First-principles data

Compound	Space group	System	Theory	Result
HfZr₃CN₃	Amm2, No. 38	-	r²SCAN	density of states N(E) averaged over approximately EF ± 0.4 eV 0.269 states/eV per atom
CdZn₅O₆	R3, No. 146	neutral v(Zn) (site 3 of 3), 24-atom cell, μi = μi(pure element)	MACE-MPA-0 (machine-learned potential)	formation enthalpy 4.84 eV